Calculated properties

At the hybrid DFT (HSE06) level, CsRbCdNiF₆ (No. 216) (remark: not the ground state) shows a volume of 16.0 Å³/atom.